r²SCAN run on tetragonal Co2AuAl3 in P4/mmm finished: σ_abs/V for a small spherical nanoparticle in water at λ = 400–700 nm = 16 μm²/μm³, σ_abs/V for a small spherical nanoparticle in water at λ = 700–1350 nm = 9.1 μm²/μm³
r²SCAN run on cubic EuC10 in Im-3 finished: σ_abs/V for a small spherical nanoparticle in water at λ = 400–700 nm = 24 μm²/μm³, σ_abs/V for a small spherical nanoparticle in water at λ = 700–1350 nm = 3.9 μm²/μm³
r²SCAN run on Zr2TaPd in P4/mmm finished: σ_abs/V for a small spherical nanoparticle in water at λ = 400–700 nm = 18 μm²/μm³, σ_abs/V for a small spherical nanoparticle in water at λ = 700–1350 nm = 3.8 μm²/μm³
r²SCAN run on hexagonal LaCo2Ge in P63/mmc finished: σ_abs/V for a small spherical nanoparticle in water at λ = 400–700 nm = 21 μm²/μm³, σ_abs/V for a small spherical nanoparticle in water at λ = 700–1350 nm = 6.6 μm²/μm³
r²SCAN run on FeAu5 in P-62m finished: σ_abs/V for a small spherical nanoparticle in water at λ = 400–700 nm = 21 μm²/μm³, σ_abs/V for a small spherical nanoparticle in water at λ = 700–1350 nm = 4.4 μm²/μm³
r²SCAN run on MgGa8Al2 in P-1 finished: σ_abs/V for a small spherical nanoparticle in water at λ = 400–700 nm = 2.7 μm²/μm³, σ_abs/V for a small spherical nanoparticle in water at λ = 700–1350 nm = 0.71 μm²/μm³
r²SCAN run on cubic PdPtZnAl in F-43m finished: σ_abs/V for a small spherical nanoparticle in water at λ = 400–700 nm = 37 μm²/μm³, σ_abs/V for a small spherical nanoparticle in water at λ = 700–1350 nm = 1.8 μm²/μm³
r²SCAN run on SrPdAl2 in Cmcm finished: σ_abs/V for a small spherical nanoparticle in water at λ = 400–700 nm = 27 μm²/μm³, σ_abs/V for a small spherical nanoparticle in water at λ = 700–1350 nm = 6.6 μm²/μm³
r²SCAN run on cubic TaNi3S4 in P-43m finished: σ_abs/V for a small spherical nanoparticle in water at λ = 400–700 nm = 7.2 μm²/μm³, σ_abs/V for a small spherical nanoparticle in water at λ = 700–1350 nm = 12 μm²/μm³
r²SCAN run on monoclinic Ir2ZnAl8 in C2/m finished: σ_abs/V for a small spherical nanoparticle in water at λ = 400–700 nm = 10 μm²/μm³, σ_abs/V for a small spherical nanoparticle in water at λ = 700–1350 nm = 4.7 μm²/μm³
r²SCAN run on orthorhombic YMnGe in Pnma finished: σ_abs/V for a small spherical nanoparticle in water at λ = 400–700 nm = 15 μm²/μm³, σ_abs/V for a small spherical nanoparticle in water at λ = 700–1350 nm = 5.0 μm²/μm³
r²SCAN run on orthorhombic Zr2CuAl in Amm2 finished: σ_abs/V for a small spherical nanoparticle in water at λ = 400–700 nm = 18 μm²/μm³, σ_abs/V for a small spherical nanoparticle in water at λ = 700–1350 nm = 6.6 μm²/μm³